r2SCAN meta-GGA run on ZrNi₂Si₂ [I4/mmm, tetragonal], (112) face, no spin finished: surface formation energy = 2.11 J/m^2
r2SCAN meta-GGA run on Ti₄TaO₂ [P6₃/mmc, hexagonal] finished: net magnetic moment μ = 0.00 μB/atom
the study of adsorption in HSE06+D4 (starting from r²SCAN's structures) run on ilmenite-type CuVO₃ [R3̄, rhombohedral], (0001) face finished: E_ads of CO (HSE06+D4) = -1.20 eV, E_ads of H₂O (HSE06+D4) = -0.66 eV, E_ads(CO) − E_ads(H₂O) (HSE06+D4) = -0.54 eV
HSE06 hybrid DFT run on zinc-blende CdS [F-43m] finished: computed direct band gap = 2.14 eV, computed band gap with SOC = 2.12 eV; vs observed: band gap = 2.4 eV (zincblende, 300 K, direct), band gap = 2.4 eV (sphalerite)
r²SCAN+rVV10 run on chalcopyrite AgAlTe₂ finished: computed bandgap = 1.71 eV; vs observed: band gap = 2.27 eV (chalcopyrite, direct)
r²SCAN+U+rVV10 run on Y₂V₂Si₃O₁₂ [C2/c, monoclinic] finished: largest site-resolved magnetic moment = 1.46 Bohr magnetons, magnetization = 0.00 T, energy of the lowest non-ferromagnetic order relative to the ferromagnetic state = -5 meV per magnetic atom
r2SCAN meta-GGA run on La₃SmNi₄ [Pmm2, orthorhombic] finished: shear modulus G = 15 GPa, modulus of elasticity = 41 GPa
r²SCAN+rVV10 run on K₂PbSnBr₂Cl₄ [P1, triclinic], (012̄) face finished: surface formation energy = 0.28 J/m^2
r²SCAN+rVV10 run on Ca₆Sn₁₃Te₂₀ [P4/mmm, tetragonal], (102) face (remark: perhaps lowered by a distortion) finished: surface formation energy = 0.40 J/m^2
r2SCAN meta-GGA run on Ba2LuH3O2 [Cccm] finished: bulk modulus B = 59 GPa
the study of doping limits (r²SCAN, against HSE06's band edges) run on Li₂SrGeS₄ [I4̄2m, tetragonal] finished: depth of the n-type pinning level below the bottom of the conduction band = 0.68 eV
r²SCAN+U run on CsRbNaFeF₆ [F4̄3m, cubic] finished: area-weighted mean surface energy from the Wulff construction = 0.45 J/m^2, area fraction of the dominant facet family in the Wulff shape = 44 %, equilibrium morphology flatness = 1, elongation of the crystal's equilibrium form = 1, Wadell sphericity of the Wulff polyhedron = 0.97, nanoparticle formation energy (size 5 nm) = -2.907 eV per atom
r2SCAN meta-GGA run on LaAgOTe [P4/nmm, tetragonal] finished: atomic volume = 22.4 Å^3/atom
r2SCAN meta-GGA run on Rb2NaSc7Al8F48 [R-3m] finished: atomic volume = 13.9 Å^3/atom
r2SCAN meta-GGA run on KTi₂NbN₄ [P2₁/m, monoclinic], (001) face finished: work function = 2.66 eV
r2SCAN meta-GGA run on Cs2LaPd5As2 [Cmcm] finished: net magnetic moment μ = 0.00 μB/atom
r²SCAN+U run on YCu₂O₄ [C2/c, monoclinic] finished: crystallographic density Dx = 6.11 g/cm³, energy relative to competing phases = -43 meV atom⁻¹
r²SCAN+U+rVV10 run on Ca₂Cu(PO₄)₂ [C2/m, monoclinic] finished: net magnetic moment μ = 0.00 μB/atom
HSE06 hybrid DFT run on CaLa₂Te₄ [R3̄m, rhombohedral] finished: computed bandgap = 1.86 eV
r2SCAN meta-GGA run on AgBO2 [P21/c] finished: area-weighted mean surface energy from the Wulff construction = 0.50 J/m^2, area fraction of the dominant facet family in the Wulff shape = 29 %, equilibrium morphology flatness = 2.14, elongation of the crystal's equilibrium form = 1.09, Wadell sphericity of the Wulff polyhedron = 0.80, nanoparticle formation energy (size 5 nm) = -1.561 eV per atom
r2SCAN meta-GGA run on Th₂Hf₃ [Cmcm, orthorhombic] finished: crystallographic density Dx = 12.42 g/cm³, energy relative to competing phases = 89 meV atom⁻¹, cohesive energy = 6.11 eV per atom, total density of states (TDOS) at EF = 1.10 per eV per atom
r²SCAN+rVV10 run on Pb₂Hf₅N₄ [P3̄m1, trigonal] finished: crystallographic density Dx = 13.13 g/cm³, cohesive energy = 6.77 eV per atom, total density of states (TDOS) at EF = 0.439 per eV per atom
rev-vdW-DF2 run on HfTiN₂I₂ [P2/c, monoclinic] finished: net magnetic moment μ = 0.00 μB/atom
the study of doping limits (r²SCAN, against HSE06's band edges) run on Ba₃Tl₂P₄ [C2/c, monoclinic] finished: VBM-referenced Fermi energy at the hole-doping limit = 0.11 eV